| compound | case | functional | remark | result |
|---|---|---|---|---|
| non-crystalline InGaZnO4 | O atom (bonded to 2 In and 2 Zn; to 2 In and 1 Zn without the defect; 2.67 Å from the defect) at an O vacancy holding one H (charge -1; as H on metal; the missing O was bonded to 1 Ga and 3 Zn; nearest metals Zn at 1.6 Å, Zn at 1.8 Å, Ga at 1.9 Å, Zn at 2.0 Å and In at 3.4 Å) | r²SCAN | not checked against measurements; a learned potential made the glass; metals trap two of the electrons, and in HSE06 such forms are almost never as stable as charge +1; without the cell's charged background, about 0.2 eV higher per unit of positive charge; with the core hole its sign may differ | initial-state O 1s binding energy relative to the average for oxygen in the defect-free film 0.41 eV; initial-state O 1s core-level shift (CLS) from the same atom's binding energy in the pristine structure 0.05 eV |
| amorphous In-Ga-Zn oxide (In:Ga:Zn = 1:2:1) | O atom (bonded to 1 In, 2 Ga and 1 Zn; to 2 Ga and 1 Zn without the defect; 3.82 Å from the defect) at interstitial H (charge -1; as a hydroxyl; nearest metals In at 2.6 Å, In at 2.6 Å, Ga at 2.7 Å, Ga at 2.8 Å and Ga at 3.0 Å) | r²SCAN | not checked against measurements; a learned potential made the glass; metals trap two of the electrons, and in HSE06 such forms are almost never as stable as charge +1; includes a lasting rearrangement of the glass; without the cell's charged background, about 0.2 eV higher per unit of positive charge; with the core hole its sign may differ | initial-state O 1s binding energy relative to the average for oxygen in the defect-free film 0.03 eV; initial-state O 1s core-level shift (CLS) from the same atom's binding energy in the pristine structure 0.16 eV |
| non-crystalline Ga2O3 | O atom (bonded to 3 Ga; 3.09 Å from the defect) (the higher in shift of 2 such) at interstitial H (charge -1; as a hydroxyl; nearest metals Ga at 2.4 Å, Ga at 2.5 Å, Ga at 2.7 Å, Ga at 2.9 Å and Ga at 3.2 Å) | r²SCAN | not checked against measurements; a learned potential made the glass; metals trap two of the electrons; includes a lasting rearrangement of the glass; without the cell's charged background, about 0.2 eV higher per unit of positive charge; with the core hole its sign may differ | initial-state O 1s binding energy relative to the average for oxygen in the defect-free film 0.49 eV; initial-state O 1s core-level shift (CLS) from the same atom's binding energy in the pristine structure 0.01 eV |
| indium zinc oxide (amorphous, 1 In per 2 Zn) | O atom (bonded to 4 In; 4.00 Å from the defect) at an O vacancy with one H 2.4 Å away (charge -1; as H on metal; the missing O was bonded to 2 In and 2 Zn; the metals nearest to the vacant site are In at 1.8 Å, Zn at 2.2 Å, In at 2.4 Å, Zn at 2.4 Å and Zn at 3.5 Å) | r²SCAN | not checked against measurements; a learned potential made the glass; it may ionize in a larger cell; metals trap two of the electrons, and in HSE06 such forms are almost never as stable as charge +1; without the cell's charged background, about 0.2 eV higher per unit of positive charge; with the core hole its sign may differ | initial-state O 1s binding energy relative to the average for oxygen in the defect-free film -0.55 eV; initial-state O 1s core-level shift (CLS) from the same atom's binding energy in the pristine structure -0.20 eV |
| indium zinc oxide (amorphous, 1 In per 1 Zn) | O atom (bonded to 4 In; 3.68 Å from the defect) at an O vacancy holding one H (charge +1; as H on metal; the missing O was bonded to 2 In and 2 Zn; nearest metals Zn at 1.9 Å, In at 2.1 Å, Zn at 2.6 Å, In at 3.0 Å and In at 3.6 Å) | r²SCAN | not checked against measurements; a learned potential made the glass; without the cell's charged background, about 0.2 eV higher per unit of positive charge; with the core hole its sign may differ | initial-state O 1s binding energy relative to the average for oxygen in the defect-free film 0.42 eV; initial-state O 1s core-level shift (CLS) from the same atom's binding energy in the pristine structure -0.09 eV |
| indium zinc oxide (amorphous, 5 In per 1 Zn) | O atom (bonded to 4 In; 3.59 Å from the defect) at an O vacancy (charge +2; the missing O was bonded to 3 In; nearest metals In at 2.1 Å, In at 2.1 Å, In at 2.7 Å, Zn at 3.0 Å and In at 3.8 Å) | r²SCAN | not checked against measurements; a learned potential made the glass; without the cell's charged background, about 0.2 eV higher per unit of positive charge; with the core hole its sign may differ | initial-state O 1s binding energy relative to the average for oxygen in the defect-free film 0.43 eV; initial-state O 1s core-level shift (CLS) from the same atom's binding energy in the pristine structure 0.40 eV |
| amorphous InGaZnO_x (In/Ga/Zn molar ratio 3/2/1) | O atom (neighbours Ga at 1.87 Å (which has 4 O), In at 2.08 Å (5 O), Zn at 2.08 Å (5 O), In at 2.20 Å (6 O)), defect-free, quenched sample 8 | r²SCAN | not checked against measurements; a learned potential made the glass | initial-state O 1s binding energy relative to the average for oxygen in the defect-free film 0.54 eV |
| indium gallium oxide (amorphous, 1 In per 1 Ga) | O atom (bonded to 3 Ga; 2.78 Å from the defect) at an O vacancy (charge +2; the missing O was bonded to 3 Ga; nearest metals Ga at 2.2 Å, Ga at 2.2 Å, Ga at 2.8 Å, Ga at 2.9 Å and Ga at 3.5 Å) | r²SCAN | not checked against measurements; a learned potential made the glass; without the cell's charged background, about 0.2 eV higher per unit of positive charge; with the core hole its sign may differ | initial-state O 1s binding energy relative to the average for oxygen in the defect-free film 0.08 eV; initial-state O 1s core-level shift (CLS) from the same atom's binding energy in the pristine structure -0.08 eV |
| amorphous Ga-Zn oxide (Ga:Zn = 1:5) | O atom (bonded to 4 Zn; 3.20 Å from the defect) at interstitial H (charge -1; as a hydroxyl; nearest metals Zn at 2.5 Å, Zn at 2.5 Å, Zn at 2.8 Å, Zn at 2.9 Å and Ga at 3.0 Å) | r²SCAN | not checked against measurements; a learned potential made the glass; metals trap two of the electrons, and in HSE06 such forms are almost never as stable as charge +1; includes a lasting rearrangement of the glass; without the cell's charged background, about 0.2 eV higher per unit of positive charge; with the core hole its sign may differ | initial-state O 1s binding energy relative to the average for oxygen in the defect-free film 0.53 eV; initial-state O 1s core-level shift (CLS) from the same atom's binding energy in the pristine structure 0.16 eV |
| amorphous InGaZnO_x (In/Ga/Zn molar ratio 1/1/4) | O atom (bonded to 1 Ga and 2 Zn; 3.17 Å from the defect) at an O vacancy holding one H (charge -1; as H on metal; the missing O was bonded to 2 Ga and 2 Zn; nearest metals Zn at 1.3 Å, Ga at 1.9 Å, Ga at 2.4 Å, Zn at 2.5 Å and Zn at 2.9 Å) | r²SCAN | not checked against measurements; a learned potential made the glass; metals trap two of the electrons, and in HSE06 such forms are almost never as stable as charge +1; without the cell's charged background, about 0.2 eV higher per unit of positive charge; with the core hole its sign may differ | initial-state O 1s binding energy relative to the average for oxygen in the defect-free film 0.05 eV; initial-state O 1s core-level shift (CLS) from the same atom's binding energy in the pristine structure -0.07 eV |
| indium gallium oxide (amorphous, 1 In per 5 Ga) | O atom (bonded to 3 Ga; 2.78 Å from the defect) at an O vacancy holding one H (charge +1; as H on metal; the missing O was bonded to 3 Ga; nearest metals Ga at 1.5 Å, Ga at 1.9 Å, Ga at 3.4 Å, Ga at 3.6 Å and Ga at 3.6 Å) | r²SCAN | not checked against measurements; a learned potential made the glass; includes a lasting rearrangement of the glass; without the cell's charged background, about 0.2 eV higher per unit of positive charge; with the core hole its sign may differ | initial-state O 1s binding energy relative to the average for oxygen in the defect-free film 0.47 eV; initial-state O 1s core-level shift (CLS) from the same atom's binding energy in the pristine structure 0.10 eV |
| amorphous InGaZnO_x (In/Ga/Zn molar ratio 4/1/1) | O atom (neighbours Ga at 1.85 Å (which has 4 O), In at 2.06 Å (5 O), In at 2.14 Å (5 O); 2.33 Å from the defect) at an O vacancy (charge +2; the missing O was bonded to 2 In and 1 Ga; nearest metals In at 2.5 Å, Ga at 2.6 Å, In at 2.6 Å, In at 3.2 Å and In at 3.5 Å) | r²SCAN | not checked against measurements; a learned potential made the glass; without the cell's charged background, about 0.2 eV higher per unit of positive charge; with the core hole its sign may differ | initial-state O 1s binding energy relative to the average for oxygen in the defect-free film 0.60 eV; initial-state O 1s core-level shift (CLS) from the same atom's binding energy in the pristine structure 0.69 eV |
| amorphous In-Ga oxide (In:Ga = 1:2) | O atom (bonded to 1 In and 2 Ga; 3.84 Å from the defect) at an O vacancy holding one H (charge +1; as H on metal; the missing O was bonded to 2 Ga; nearest metals Ga at 1.8 Å, Ga at 2.0 Å, Ga at 2.7 Å, In at 3.3 Å and In at 3.6 Å) | r²SCAN | not checked against measurements; a learned potential made the glass; without the cell's charged background, about 0.2 eV higher per unit of positive charge; with the core hole its sign may differ | initial-state O 1s binding energy relative to the average for oxygen in the defect-free film -0.16 eV; initial-state O 1s core-level shift (CLS) from the same atom's binding energy in the pristine structure 0.05 eV |
| amorphous In-Ga-Zn oxide (In:Ga:Zn = 2:3:1) | O atom (bonded to 3 Ga; 3.38 Å from the defect) at interstitial H (charge -1; as a hydroxyl; nearest metals Ga at 2.4 Å, Ga at 2.5 Å, In at 2.6 Å, Ga at 2.7 Å and In at 2.9 Å) | r²SCAN | not checked against measurements; a learned potential made the glass; it may ionize in a larger cell; metals trap two of the electrons, and in HSE06 such forms are almost never as stable as charge +1; without the cell's charged background, about 0.2 eV higher per unit of positive charge; with the core hole its sign may differ | initial-state O 1s binding energy relative to the average for oxygen in the defect-free film 0.87 eV; initial-state O 1s core-level shift (CLS) from the same atom's binding energy in the pristine structure 0.12 eV |
| amorphous In-Zn oxide (In:Zn = 2:1) | O atom (bonded to 3 In; 2.74 Å from the defect) at an O vacancy with one H 2.5 Å away (charge -1; as H on metal; the missing O was bonded to 4 In; the metals nearest to the vacant site are In at 1.6 Å, In at 1.9 Å, In at 2.4 Å, In at 2.6 Å and Zn at 3.6 Å) | r²SCAN | not checked against measurements; a learned potential made the glass; it may ionize in a larger cell; metals trap two of the electrons, and in HSE06 such forms are almost never as stable as charge +1; without the cell's charged background, about 0.2 eV higher per unit of positive charge; with the core hole its sign may differ | initial-state O 1s binding energy relative to the average for oxygen in the defect-free film -0.69 eV; initial-state O 1s core-level shift (CLS) from the same atom's binding energy in the pristine structure 0.14 eV |
| gallium zinc oxide (amorphous, 2 Ga per 1 Zn) | O atom (bonded to 2 Ga and 1 Zn; 3.21 Å from the defect) at an O vacancy (charge 0; the missing O was bonded to 2 Ga and 1 Zn; nearest metals Ga at 1.4 Å, Ga at 1.6 Å, Zn at 2.4 Å, Ga at 3.1 Å and Ga at 3.3 Å) | r²SCAN | not checked against measurements; a learned potential made the glass; with the core hole its sign may differ | initial-state O 1s binding energy relative to the average for oxygen in the defect-free film -0.23 eV; initial-state O 1s core-level shift (CLS) from the same atom's binding energy in the pristine structure -0.35 eV |
| gallium zinc oxide (amorphous, 5 Ga per 1 Zn) | O atom (bonded to 2 Ga and 1 Zn; 3.81 Å from the defect) at two interstitial H from a split H2 (charge 0; as one H on metal and a hydroxyl; the metals nearest to either H are Ga at 1.6 Å, Ga at 2.4 Å, Ga at 2.5 Å, Zn at 2.8 Å and Ga at 3.0 Å) | r²SCAN | not checked against measurements; a learned potential made the glass; with the core hole its sign may differ | initial-state O 1s binding energy relative to the average for oxygen in the defect-free film 0.19 eV; initial-state O 1s core-level shift (CLS) from the same atom's binding energy in the pristine structure 0.22 eV |
| amorphous Ga-Zn oxide (Ga:Zn = 1:1) | O atom (bonded to 1 Ga and 2 Zn; 3.51 Å from the defect) at an O vacancy (charge +2; the missing O was bonded to 2 Ga and 1 Zn; nearest metals Ga at 2.7 Å, Ga at 3.2 Å, Ga at 3.3 Å, Zn at 3.4 Å and Ga at 3.5 Å) | r²SCAN | not checked against measurements; a learned potential made the glass; includes a lasting rearrangement of the glass; without the cell's charged background, about 0.2 eV higher per unit of positive charge; with the core hole its sign may differ | initial-state O 1s binding energy relative to the average for oxygen in the defect-free film -0.36 eV; initial-state O 1s core-level shift (CLS) from the same atom's binding energy in the pristine structure 0.14 eV |
| gallium zinc oxide (amorphous, 1 Ga per 2 Zn) | O atom (bonded to 1 Ga and 3 Zn; 2.87 Å from the defect) at interstitial H (charge +1; as a hydroxyl; nearest metals Zn at 2.5 Å, Zn at 2.5 Å, Zn at 2.5 Å, Zn at 2.8 Å and Zn at 2.8 Å) | r²SCAN | not checked against measurements; a learned potential made the glass; without the cell's charged background, about 0.2 eV higher per unit of positive charge; with the core hole its sign may differ | initial-state O 1s binding energy relative to the average for oxygen in the defect-free film 0.36 eV; initial-state O 1s core-level shift (CLS) from the same atom's binding energy in the pristine structure -0.09 eV |
| amorphous In-Ga oxide (In:Ga = 3:1) | O atom (neighbours Ga at 1.86 Å (which has 4 O), In at 2.14 Å (6 O), In at 2.32 Å (6 O), In at 2.39 Å (6 O)), defect-free, quenched sample 7 | r²SCAN | not checked against measurements; a learned potential made the glass | initial-state O 1s binding energy relative to the average for oxygen in the defect-free film -0.03 eV |
| amorphous In-Ga-Zn oxide (In:Ga:Zn = 5:1:3) | O atom (bonded to 3 In and 1 Zn; 2.38 Å from the defect) at interstitial H (charge -1; as a hydroxyl; nearest metals Zn at 2.6 Å, Zn at 2.6 Å, In at 2.6 Å, In at 2.6 Å and Ga at 2.7 Å) | r²SCAN | not checked against measurements; a learned potential made the glass; metals trap two of the electrons, and in HSE06 such forms are almost never as stable as charge +1; includes a lasting rearrangement of the glass; without the cell's charged background, about 0.2 eV higher per unit of positive charge; with the core hole its sign may differ | initial-state O 1s binding energy relative to the average for oxygen in the defect-free film 0.02 eV; initial-state O 1s core-level shift (CLS) from the same atom's binding energy in the pristine structure -0.24 eV |
| indium gallium oxide (amorphous, 2 In per 1 Ga) | O atom (bonded to 4 In; 3.20 Å from the defect) at interstitial H (charge -1; as a hydroxyl; nearest metals In at 2.5 Å, In at 2.7 Å, In at 2.7 Å, In at 2.7 Å and In at 2.8 Å) | r²SCAN | not checked against measurements; a learned potential made the glass; metals trap two of the electrons, and in HSE06 such forms are almost never as stable as charge +1; includes a lasting rearrangement of the glass; without the cell's charged background, about 0.2 eV higher per unit of positive charge; with the core hole its sign may differ | initial-state O 1s binding energy relative to the average for oxygen in the defect-free film -0.15 eV; initial-state O 1s core-level shift (CLS) from the same atom's binding energy in the pristine structure 0.14 eV |
| amorphous InGaZnO_x (In/Ga/Zn molar ratio 2/1/3) | O atom (bonded to 3 In; 3.85 Å from the defect) at interstitial H (charge +1; as a hydroxyl; nearest metals In at 2.6 Å, Ga at 2.6 Å, In at 2.7 Å, In at 3.1 Å and In at 3.2 Å) | r²SCAN | not checked against measurements; a learned potential made the glass; includes a lasting rearrangement of the glass; without the cell's charged background, about 0.2 eV higher per unit of positive charge; with the core hole its sign may differ | initial-state O 1s binding energy relative to the average for oxygen in the defect-free film -0.27 eV; initial-state O 1s core-level shift (CLS) from the same atom's binding energy in the pristine structure -0.03 eV |
| amorphous In-Ga-Zn oxide (In:Ga:Zn = 1:1:2) | O atom (neighbours Zn at 1.95 Å (which has 4 O), In at 2.12 Å (6 O), In at 2.14 Å (5 O), In at 2.29 Å (6 O)), defect-free, quenched sample 7 | r²SCAN | not checked against measurements; a learned potential made the glass | initial-state O 1s binding energy relative to the average for oxygen in the defect-free film -0.12 eV |